formula & space group & case & method & result \\
\hline
tungsten (W) & Im$\bar{3}$m & interstitial helium atom at a ⟨100⟩-type edge dislocation, Burgers vector b = ⟨100⟩, ξ = ⟨011⟩, glide on (011), linear defect density of 1 per 8.9 Å & PBEsol & distance between He and its closest neighboring atom at the core 1.81 Å; net charge of He at the dislocation core from Löwdin population analysis 0.18 e; distance of the lowest-energy site from the dislocation core centre 0.9 Å; excess Voronoi volume of its most stable site in the clean dislocation core 14.2 % \\
tantalum (Ta) & Im$\bar{3}$m & interstitial helium atom at a ⟨100⟩-type edge dislocation, Burgers vector b = ⟨100⟩, ξ = ⟨011⟩, glide on (011), linear defect density of 1 per 9.3 Å & PBEsol & bulk value of the shortest He bond length 1.99 Å; net charge on the helium atom from Löwdin population analysis, in the bulk 0.26 e \\